Calculated properties

Crystal & Space group & System & Functional & Remark & Result \\
\hline
dissociative attachment process e + WCl₅(OH) → Cl⁻ + WCl₄(OH) in the gas phase & - & - & ωB97M-V//ωB97X-D3(BJ) & not checked against measurements; far from the other functionals & Eth (thermochemical, 0 K) -1.70 eV \\
amorphous oxide with a metal composition of In:Ga:Zn = 5:1:6 & - & In atom (bonded to 5 O; 2.82 Å from the defect) at interstitial H (charge -1; as H on metal; nearest metals Zn at 1.7 Å, In at 2.0 Å, In at 2.8 Å, In at 3.0 Å and Zn at 3.1 Å) & DFT-r2SCAN & not checked against measurements; a learned potential made the glass; usually not the lowest form at this charge; without the cell's charged background, about 0.2 eV higher per unit of positive charge; with the core hole its sign may differ & initial-state In 1s core-level shift (CLS) from the mean In binding energy in the defect-free film -0.11 eV; initial-state ΔBE(In 1s) vs. the same atom without the defect 0.04 eV \\
sinoite (Si₂N₂O) & - & iron substituting for silicon, charge 0, spin 2, about C1 symmetry, nucleus: Fe with 1 O at 1.77 Å and 3 N at 1.81 to 1.88 Å, part of the defect and with the most spin & DFT-HSE06 & transition-metal guests' couplings missed their lab check; the orbital term is left out, and may be large & isotropic hyperfine constant a of iron-57 -14.8 MHz; ⁵⁷Fe dipolar hyperfine parameter A_dip (A∥ = A_iso + 2A_dip) 2.20 MHz \\
an N vacancy near the interface of Si3N4 on the polar faces of GaN & - & 3.7 Å into the amorphous Si3N4 from interface 1, the Ga face, (0001), of GaN against Si3N4, at a site bonded to 3 Si, Fermi level at the VBM of GaN, against N2 molecules & HISS & one site in one model; the defect moves or rebonds away from this site; includes a wider rearrangement of the stack; not converged with the cell's size; not checked against measurements & defect formation energy in charge state 0 1.05 eV \\
amorphous Si3N4 with 4.3 NH2 and 4.3 NH per nm² & - & (cyclopentadienyl)tris(dimethylamido)hafnium adsorbed on a full inhibitor layer of pivalic acid (bound by tBuCOOH + NH2* → C5H9O2* + NH3; 3.4 per nm²), less one molecule per cell,, 1.16 nm² cell & HSE06-D3(BJ)//r2SCAN+rVV10 & not checked against measurements; one patch of a glass that a learned potential made; the slab has a lower form & adsorption energy for molecular (undissociated) adsorption, negative if favorable -0.86 eV \\
O_i defect in amorphous In-Ga-Zn oxide, cation ratio In:Ga:Zn = 2:1:1 & - & site relaxing to an O–O peroxide dimer in the 0 charge state, with neighbors Ga at 2.09 Å and In at 2.29 Å on one end, two In at 2.18 and 2.19 Å on the other & HISS & a learned potential made the glass; not checked against measurements, and a related check on crystals missed; one site in one model & (0/2−) charge transition level below the CBM 1.30 eV; (0/2−) charge transition level above the VBM 1.95 eV \\
wurtzite-structure ZnO with 25% of its cation sites occupied by Be & - & (0001) film, equibiaxial strain 0%, one SQS realization, cell contents Zn₃₆Be₁₂O₄₈ & DFT (LDA) & not checked against measurements & electromechanical coupling coefficient k_t² 5.5 % \\
gaseous Nb(SH)2 & - & name: bis(sulfanyl)niobium & binary-encounter-Bethe (BEB) theory on Hartree-Fock orbitals with an ωB97M-V threshold & not checked against measurements; Hartree-Fock's electronic state may differ from DFT's & maximum total electron ionization cross section σ_max 13.3 Å²; peak position of the electron-impact ionization cross section 61 eV \\
polar o-Hf₀.₅Zr₀.₅O₂ with 3.12% of the cations replaced by Ba and 1.56% of the O sites left vacant as compensation & - & 0 GPa, Zr₁₆Hf₁₅BaO₆₃ quasirandom supercell, single configuration & DFT-HSE06 & not checked against measurements & calculated bandgap energy (counting any defect levels) 5.42 eV \\
α-Al₂O₃ & - & gallium substituting for aluminum, charge -1, spin 1/2, about C3 symmetry, nucleus: O with 4 Al at 1.82 to 2.03 Å, 4.2 Å from the atom with the most spin, mean of 3 alike & DD-PBE0 on HSE06 geometries & this charge is never the stable one; the sign means little, as η is near 1 & nuclear quadrupole coupling constant of ¹⁷O 2.17 MHz \\
clean surface of amorphous HfO₂ & - & etch step *OH + *OH → *O + H2O(g) (H2O forming from OH and a neighbouring OH; once the site has reacted with 2 HF), 1.19 nm^2 surface supercell & RPBE//r2SCAN+rVV10 & not checked against measurements; a better way to the gas may need less; one patch of a glass that a learned potential made; the initial surface may have a lower form & Ea,overall (largest rise from any state to a later one, incl. desorption) 1.58 eV \\
cubic Y2O3 & Ia-3 & Si on Y's site, charge -1, C1 symmetry, local vibrational mode: the 3rd highest of 3 & DFT-r2SCAN & its lab check passed, but had no case like this & ²⁸Si→³⁰Si isotope shift of the harmonic frequency for the defect's Si atom -4.8 cm^-1 \\
methylated amorphous SiO2 (a model of SiOCH), with 2.8 Si-CH3 and 1.4 OH per nm² & - & reaction O-H* + AlHMe2 → O-AlHMe* + CH4 (AlHMe2 = hydridodimethylaluminium), 1.45 nm² cell & r2SCAN+rVV10 & one patch of a glass that a learned potential made; the slab may have a lower form & Bader charge on the reacting O atom in the transition state -1.57 e; Bader charge on the reacting H atom in the transition state 0.54 e; Bader charge on the reacting Al atom in the transition state 2.40 e; Bader charge on the reacting C atom in the transition state -0.70 e \\
the gas-phase reaction SiI3OC(CH3)(CHC(CH3)(O)) → CH3C(O)CHCCH2 + SiI3OH & - & - & transition-state theory on ωB97M(2)//PBE0-D3(BJ) with Lindemann falloff & the same calculation in ωB97M-V missed its lab check on main-group rates & log10 of the first-order rate constant in s⁻¹ at 300 °C under 100 Pa of N₂ -13.7 \\
Mo adatom on a pseudomorphic monolayer of Pd on Mo(110) & - & - & transition-state theory on RPBE with r2SCAN+rVV10's prefactor & not checked against measurements; functionals disagree on its spin; the added element's arrangement is assumed; the prefactor is assumed, and may be tenfold off & surface exchange rate per path for the adatom at 25 °C 100 s⁻¹; surface exchange rate per path for the adatom at 100 °C 13000 s⁻¹; surface exchange rate per path for the adatom at 250 °C 3e+06 s⁻¹; surface exchange rate per path for the adatom at 400 °C 6.3e+07 s⁻¹ \\
gas-phase ion-pair formation e⁻ + AlCpH2 → AlH2⁺ + Cp⁻ + e⁻ & - & - & PBE0-D3(BJ)//ωB97X-D3(BJ) & not checked against measurements & Eth (thermochemical, 0 K) 8.82 eV \\